According to r²SCAN, rhombohedral La₄O₅ [R3̄m] has a net spin moment of 0.01 μB/atom.
According to r2SCAN+rVV10, triclinic ZnAlPO [P1] has a mean atomic volume of 15.3 A^3/atom.
At the r2SCAN+rVV10 level, monoclinic Zr₂WO₇ [P2₁/c] shows a formation energy of -3.20 eV atom⁻¹.
At the LDA level, tetragonal Hf₂FeRh₂Sn₂ [P4̄m2] shows a net spin moment of 0.00 μB/atom.
According to r²SCAN, monoclinic VPd₃S [Cc] has a shear elastic modulus of 26 GPa and a Young's modulus of 73 GPa.
According to PET-OMat, harmonic, on a structure that the potential relaxed and DFT didn't, Y2Ni2O5 [P21/m] has a minimum optical mode frequency at Γ from a machine-learning force field (MLFF, imaginary modes negative) of 106 1/cm, a ML-potential frequency of the top Gamma-point phonon excluding the LO shift of 559 1/cm, a minimum phonon frequency over cell-doubling q-points with a machine-learned interatomic potential (negative values denote imaginary frequencies) of 64 1/cm, a most negative phonon frequency (MLIP, 0 if no imaginary modes) of 0 1/cm, a highest phonon frequency from a machine-learned interatomic potential of 609 1/cm and an average vibrational frequency calculated with a machine-learned force field of 307 1/cm.
According to r2SCAN+U, monoclinic SrCuMn₂O₅ [P2₁/m] has a largest local moment of 3.29 Bohr magnetons, a spontaneous magnetization of 0.00 T and an energy by which FM order is favored over the best competing order of -46 meV per magnetic atom.
According to r²SCAN, orthorhombic La₂CoN₃ [Immm] has a K0 of 154 GPa.
At the r²SCAN level, monoclinic MnCr₅N₃ [Cm] shows a shear elastic modulus of 113 GPa and a Young's modulus of 266 GPa.
According to r²SCAN, cubic Sc₄C₃ [I4̄3d] has a mean atomic volume of 13.3 A^3/atom.
According to r²SCAN, tetragonal MgAl₄Sb₅ [I4̄] has a formation energy of -0.22 eV atom⁻¹.
At the r2SCAN+U level, rhombohedral ZnSnMo₂O₆ [R3] shows a formation energy of -1.84 eV atom⁻¹.
According to r²SCAN, cubic Nb₃Pd [Pm3̄n] has a K0 of 195 GPa.
According to r²SCAN, orthorhombic ScRhSn₂ [Cmce] (NSP calculation) has a mass per unit volume of 7.30 g/cm3, a cohesion energy of 4.62 eV atom⁻¹ and a Fermi-level density of states of 0.531 per eV per atom.
At the r²SCAN level, tetragonal Sc₂Sn [I4/mmm] shows a mass per unit volume of 4.81 g/cm3, a formation energy with respect to competing phases of 37 meV atom⁻¹, a cohesion energy of 4.41 eV atom⁻¹ and a Fermi-level density of states of 0.85 per eV per atom.
At the r²SCAN level, NiAs-type magnesium sulphide [P6₃/mmc] shows a K0 of 79 GPa. In experiments on MgS (Fm-3m), the bulk modulus is 78.9 GPa.